{"formula": "La3As2Bi", "sg": "P-3m1", "xc": "MACE-MPA-0 (machine-learned potential)", "remark": "without LO-TO splitting", "highest-frequency Γ mode without LO–TO splitting [cm⁻¹]": 160}
{"formula": "Al2Ga2N3P", "sg": "Cmm2", "xc": "DFT-HSE06", "theoretical lowest direct band-gap energy E_dir [eV]": 0.930}